First-principles data

Task: estimate the LDA on PBEsol geometries result for B atoms randomly occupying interstitial sites in cubic AlRu [Pm$\bar{3}$m] (2.8 for every 100 atomic sites of the perfect crystal).
Answer: density of states at the Fermi level 0.72 states/(eV atom)

Q: What does PW6B95-D3(BJ)//ωB97X-D3(BJ) give for the gas-phase reaction Mo(CO)5 + SiF(OH)(OSiH3)2 → MoH(OSiF(OSiH3)2)(CO)5 (second reactant: a molecular model of a silanol beside a fluoride; surface modeled: silica) (remark: not checked against measurements; the path may end in a higher isomer of the product)?
A: The molar reaction enthalpy Δ$_{r}$H at T = 298 K is -10.7 kJ/mol.

Task: estimate the r2SCAN ΔSCF on r2SCAN+rVV10 geometries result for an N atom (in C6H14NSi; bonded to 2 C and Si) of reacted SiH3(NiPr2) (split into C6H14NSi (on Ta) and 3 × H (on Ta)) on clean Ta(110) (adsorbate coverage of 0.81 per nm²) (remark: its lab check passed, but had no case like this; other products may be lower).
Answer: BE(N 1s) relative to the Fermi edge with single-line experimental calibration 397.47 eV

Task: estimate the LAK ΔSCF on r2SCAN geometries result for a Si atom (bonded to 3 O at 1.65 to 1.70 Å and 2 W at 2.61 to 3.08 Å; 1.1 Å from the defect's centre; 2.4 Å into the amorphous SiO2 from the electrode's outer plane) at an O vacancy (1.7 Å into the amorphous SiO2 from the electrode's outer plane) in a stack of W(110)/a-SiO$_{2}$/W(110) MIM structure with 1.8 added oxygen atoms per nm² (remark: atoms' shifts narrowly missed their lab check; one small model of the interface; the stack has a lower, rebuilt form; the oxide's binding energies are probably too high).
Answer: Si 2p XPS peak position in binding energy (E$_{F}$ = 0, calibrated to one measured peak) 101.96 eV

Task: estimate the one-shot HSE06 on r2SCAN+rVV10 orbitals and geometries result for a Pca2_1 ZrO$_{2}$ (001) slab in vacuum (6 cation layers) (polar axis along c, 1×2 supercell (53 Å²) with 2 OH⁻ adsorbed on the positive surface and 2 H⁺ on the negative surface, 2 In substituting for Zr and 1 oxygen vacancy, dopants in the outermost cation layer of the negative polar surface) (remark: the same calculation in r2SCAN+rVV10 missed its lab check; includes a rearrangement of a face with the dopants in the middle).
Answer: E$_{seg}$(In) vs. slab center, negative means segregation is favored -0.308 eV per In

Q: What does DFT-HSE06 give for Au on Si's site with added H near the interface of SiO2 on Si0.75Ge0.25(001) strained to Si (located in Si$_{0.75}$Ge$_{0.25}$, interface 1 at a distance of 3.6 Å) (remark: one site in one model)?
A: The total spin magnetisation in charge state +1 is 1 μ_B and the max. Hirshfeld spin per atom (Si, q = +1) is 0.22 μ_B.

Task: estimate the RPBE result for Cu diffusion along the Σ7 (0001) twist grain boundary in hcp Ru (remark: the same calculation in r2SCAN missed its lab check).
Answer: Arrhenius activation energy for diffusion along [3$\bar{1}$$\bar{2}$0], including any point-defect formation term 3.20 eV, Arrhenius activation energy for diffusion along [$\bar{1}$5$\bar{4}$0], including any point-defect formation term 3.20 eV, activation energy in the easiest direction minus the bulk value -1.23 eV and effective boundary activation energy with segregation, Q$_{gb}$ + E$_{seg}$, minus the bulk activation energy (lowest-Q direction) -1.78 eV

Task: estimate the HSE06 on r2SCAN+rVV10 geometries result for Be/Ti co-doped rocksalt AlN with 12.5% Be and 12.5% Ti on the cation sites (cell and ions relaxed to zero stress, single Al$_{36}$Be$_{6}$Ti$_{6}$N$_{48}$ SQS cell) (remark: this method missed its lab check).
Answer: calculated bandgap (counting any defect levels) 2.45 eV

Task: estimate the PBEsol ΔSCF on r2SCAN geometries result for an O atom (bonded to 1 Hf at 2.06 Å, 2 Zr at 2.20 to 2.21 Å and 1 La at 2.59 Å; bonded to the added La; 3.7 Å into the orthorhombic Hf0.5Zr0.5O2 from the electrode's outer plane that the polarization points towards) at La on Hf's site (2.4 Å into the orthorhombic Hf0.5Zr0.5O2 from the electrode's outer plane that the polarization points towards) in a stack of W(001)/o-Hf$_{0.5}$Zr$_{0.5}$O$_{2}$/W(001) capacitor (remark: atoms' shifts narrowly missed their lab check; one small model of the interface; the shift's zero is unsure by a few tenths of an eV).
Answer: ΔE$_{B}$(O 1s) relative to the mean defect-free o-Hf$_{0.5}$Zr$_{0.5}$O$_{2}$ line at 3–5.5 Å from the metal -0.10 eV, initial-state part of the O 1s shift (relative to the mean line 3 to 5.5 Å from the metal in the orthorhombic Hf0.5Zr0.5O2 without the defect) 0.02 eV and final-state (screening) part of the O 1s shift (relative to the mean line 3 to 5.5 Å from the metal in the orthorhombic Hf0.5Zr0.5O2 without the defect) -0.12 eV

Task: estimate the optB88-vdW//rev-vdW-DF2 result for the reaction Si3H8* + Br* → SiH3SiH2SiH2* + HBr* on Sc/Si-terminated ScSi(010) (axes c < a < b) (remark: not checked against measurements; an adsorbate has partly split).
Answer: reaction energy relative to isolated adsorbed species, without coadsorbate interactions 2.36 eV

Q: What does r2SCAN+rVV10 give for a gain peak (mostly the bend of OH bonded to Si and Sn) in the infrared difference spectrum (after less before, reacting groups only, field normal to the surface, 20 cm-1 line width) of the step Sn-O-H* + HfCl4 → Sn-O-HfCl3* + HCl (earlier: SnCl4 binds at O-H and loses Cl as HCl, then H2O replaces the grafted group's Cl with OH, releasing HCl (three times)) on α-cristobalite SiO2(101) with 4.9 single silanols per nm² (1.6 nm² cell) (remark: not checked against measurements; the product may have lower forms)?
A: The IR intensity increase ΔI per cell, as one line of the same peak height is 100 km/mol.

Q: What does RPBE//r2SCAN+rVV10 give for the reaction SH* → S* + H* (decomposition of an adsorbed fragment; the group's H moves to a surface P atom that is three or more bonds from its site, and its S atom bonds to a surface Ga atom that is two bonds from its site) at two bonded surface atoms (Ga-SH and P-H) on otherwise clean GaP(110) (1.25 nm² cell) (remark: r2SCAN+rVV10 missed its lab check on barriers)?
A: The E$_{act}$, referenced to the start of the path is 0.75 eV and the reverse activation barrier from an intermediate is 0.02 eV.